{"compound": "1T-TaSe2", "space_group": "P-3m1", "system": "-1% uniaxial strain along [1-100]", "method": "r²SCAN+D3(BJ)", "calculated band gap [eV]": 0.00, "experiment": "unstrained TaSe2 (2H, P63/mmc): band gap = 0 eV (a metal, no gap)"}